Calculated properties

Sr3Mg3N4 (space group P2/m) by PET-OMat-S (machine-learned potential) => Voigt–Reuss–Hill shear modulus 34.59 GPa, E_Hill 88.42 GPa, νH 0.278, polycrystalline longitudinal elastic wave velocity vl 5.682 km s⁻¹, transverse acoustic velocity vT in polycrystalline form 3.150 km s⁻¹, θD^el 393.8 K